Computed values

r²SCAN+rVV10 gives tetragonal P42/nmc HfO2 with Ba substituting 3.12% of the cation sites and charge-compensating vacancies on 1.56% of the O sites (Hf31BaO63 SQS supercell, one configuration, matched to the polar phase's (111) plane at +2% biaxial strain, own lowest-energy orientation) (remark: the tetragonal cell is distorted, and is tetragonal only on average) a mean Bader charge of Ba of 1.54 e, a mean Bader charge of Hf of 2.73 e and a mean Bader charge of O of -1.37 e.
r²SCAN+rVV10 predicts that polar orthorhombic (Pca21) Hf0.5Zr0.5O2 with Ba on 3.12% of the cation sites and compensating vacancies on 1.56% of the O sites ((001) film at 0% biaxial strain, one quasi-random Zr16Hf15BaO63 cell) has a mean Bader charge of Ba of 1.53 e, a mean Bader charge of Hf of 2.73 e, a mean Bader charge of Zr of 2.68 e and a mean Bader charge of O of -1.35 e.